Computed values

At the PET-OMat-S (machine-learned potential) level, Y6Si2PTe3 (space group C2/m) (+1% biaxial strain in the (001) plane) shows a volume of 27.2 Å³ per atom.
According to HSE06, potassium cyanide (KCN) (space group R3m) has a calculated band gap of 6.77 eV.
According to PBEsol, Cr₂Ru₃Al (space group P4/mmm) has a volume of 12.8 Å³ per atom.
At the LDA level, Cr₂NiAg (space group P4/mmm) shows a magneto-crystalline anisotropy energy (MAE) per volume (positive values favour an easy axis) of 0.304 MJ/m³, an orbital magnetic moment μ_L of the most magnetic species of -0.004 Bohr magnetons and a ν (Hill average) of 0.292.
According to EAM (force field), Co₄FePtNi₁₂ (space group P1̄) (+1% strain applied along the [100] axis) has a strain energy E_s of 0.696 meV/atom and an axial stress under uniaxial loading (tensile positive) of 2.020 GPa.
According to r2SCAN, Pt₂In₃ (space group P3̄m1) has an average DOS within approximately ±0.2 eV of the Fermi level of 0.224 states/eV per atom.
At the rev-vdW-DF2 level, SnSb₄Se₇ (space group P3̄m1) shows a lowest q = 0 optical phonon frequency ν_opt (minus sign if imaginary) of 19.68 cm-1.
According to LDA, CrFe₂Si₃ (space group Cmmm) (remark: doubtful: it relaxed to a cell whose proportions differ from the given one's by over 8%; without LO-TO splitting) has a maximum zone-center phonon frequency (no LO-TO splitting) of 476 cm-1.